Simulation summary

Task: estimate the r²SCAN+rVV10 result for C16H15BrCl3NO2 (space group P-1).
Answer: ΔE_hull 257 meV per atom, cohesive energy per atom 4.75 eV atom⁻¹ and crystal density 1.75 g/cc

Q: What does r²SCAN+rVV10 give for C6H8FNO2 (space group P41)?
A: The average Bader volume of C is 7.2 Å³, the average Bader volume of H is 5.7 Å³, the average Bader volume of O is 13.7 Å³, the average Bader volume of N is 14.9 Å³ and the average Bader volume of F is 13.7 Å³.

Task: estimate the DFT-r2SCAN result for Li4MgAu2Sn (space group P-4m2).
Answer: NN Li–Au separation 2.77 Å, NN Mg–Au separation 2.77 Å, nearest-neighbour Li–Li distance 2.78 Å and NN Li–Sn separation 2.80 Å

Q: What does r²SCAN+rVV10 give for AgBi2InSe5 (space group Cmc21)?
A: The electron effective mass me* along the a direction is 0.18 m0, the electron effective mass along c is 0.75 m0 and the electron effective mass me* along the b direction is 4.0 m0.

Task: estimate the DFT-r2SCAN result for Sc4Nb2Al3C3 (space group C2/c).
Answer: Sc 3d partial density of states at the Fermi level per eV per Sc atom 0.61, Nb 4d partial density of states at the Fermi level per eV per Nb atom 0.76, Al 3p partial density of states at the Fermi level per eV per Al atom 0.36 and C 2p partial density of states at the Fermi level per eV per C atom 0.13

Task: estimate the DFT-r2SCAN result for Pd20Ag3P6 (space group Fm-3m).
Answer: formation energy from the elements -0.4 eV atom⁻¹

Task: estimate the DFT-r2SCAN result for Ba2YbAmO6 (space group C2/m).
Answer: computed minimum direct band gap 0.67 eV and computed fundamental gap including spin–orbit effects 0.55 eV

Q: What does DFT-r2SCAN give for YScPt4Si2 (space group Amm2)?
A: The color coordinate L* is 75, the a* (CIELAB colour) is -1, the yellowness (b*) is -1 and the C* value in CIELAB color space is 1.

Task: estimate the DFT-r2SCAN result for terbium tantalate (space group C2/c).
Answer: formation energy from the elements -3.6 eV atom⁻¹

Task: estimate the DFT-r2SCAN result for Mg4Ag2In3 (space group P-1).
Answer: σ_abs/V for a small spherical nanoparticle in water at λ = 400–700 nm 7.5 μm²/μm³ and σ_abs/V for a small spherical nanoparticle in water at λ = 700–1350 nm 2.0 μm²/μm³

Q: What does r²SCAN+rVV10 shifted to the HSE06 gap give for Cs2AgCl7 (space group I4/mmm)?
A: The computed blueshift of the absorption onset from the bandgap is 0.11 eV, the direct absorption edge (α = 10 μm⁻¹) is 1.81 eV and the η_max of an ideal 0.5 μm thick solar cell (direct transitions only) is 25.7 %.

Q: What does DFT-r2SCAN give for Sc2Ti3Si4 (space group P21/c)?
A: The electronic density of states at the Fermi level N(EF) is 0.70 per eV per atom.

Task: estimate the DFT-r2SCAN result for CaAg6Ge2 (space group P4/mmm).
Answer: hyperbolic bandwidth 0.00 eV and average interband contribution to Im(ε) in the 800–2500 nm range 31

Task: estimate the r²SCAN+U+rVV10 result for RbLiFeBr4 (space group I-4).
Answer: onset of opposite-spin states below the top of the valence band 0.28 eV and opposite-spin CBM relative to the overall CBM 1.09 eV

Q: What does r²SCAN+rVV10 give for AuTe2S (space group P-1)?
A: The B0 is 19 GPa.

Task: estimate the DFT-r2SCAN result for Sr2La2Cr3MoO12 (space group C2/m).
Answer: TCW -354 K